Computed values

Task: estimate the HSE06+SOC result for B4MoY (Pbam, No. 55).
Answer: conductivity-to-relaxation-time ratio (undoped, a direction, 300 K) 0.00014 ×10¹⁸ per Ω m s, conductivity-to-relaxation-time ratio (undoped, a direction, 600 K) 0.072 ×10¹⁸ per Ω m s, conductivity-to-relaxation-time ratio (undoped, a direction, 900 K) 0.70 ×10¹⁸ per Ω m s, undoped electrical conductivity over relaxation time along the b axis at 300 K 8.6e-05 ×10¹⁸ per Ω m s, undoped electrical conductivity over relaxation time along the b axis at 600 K 0.045 ×10¹⁸ per Ω m s and undoped electrical conductivity over relaxation time along the b axis at 900 K 0.45 ×10¹⁸ per Ω m s

Task: estimate the HSE06+SOC result for LaS6Sc3 (P21/m, No. 11).
Answer: undoped electrical conductivity over relaxation time at 900 K 0.00057 ×10¹⁸ per Ω m s

Q: What does r2SCAN+SOC give for AlCu2InS4 (I-42m, No. 121) (remark: The undoped crystal's own electrons and holes change the coefficient by 10 μV/K or more up to 10¹⁸ per cm³ at 900 K, and the second set's often at heavier doping and lower temperature too. Those values hang on the gap, and on giving electrons and holes the same relaxation time. r2SCAN usually makes a gap too narrow. HSE06 gives these bands a gap of 1.75 eV)?
A: The conductivity-to-relaxation-time ratio (undoped, a direction, 600 K) is 0.0012 ×10¹⁸ per Ω m s, the conductivity-to-relaxation-time ratio (undoped, a direction, 900 K) is 0.042 ×10¹⁸ per Ω m s, the conductivity-to-relaxation-time ratio (undoped, c direction, 600 K) is 0.00094 ×10¹⁸ per Ω m s and the conductivity-to-relaxation-time ratio (undoped, c direction, 900 K) is 0.030 ×10¹⁸ per Ω m s.

Task: estimate the r2SCAN+SOC result for Ge3Nd2Zn6 (P-62m, No. 189) (remark: The undoped crystal's own electrons and holes change the coefficient by 10 μV/K or more up to 10²⁰ per cm³ at 300 K, up to 10²¹ at 600 K and up to 10²¹ at 900 K, and the second set's often at heavier doping and lower temperature too. Those values, of which some even have their sign reversed, hang on the overlap, and on giving electrons and holes the same relaxation time. r2SCAN can close a real gap).
Answer: undoped electrical conductivity over relaxation time at 300 K 67 ×10¹⁸ per Ω m s, undoped electrical conductivity over relaxation time at 600 K 71 ×10¹⁸ per Ω m s and undoped electrical conductivity over relaxation time at 900 K 77 ×10¹⁸ per Ω m s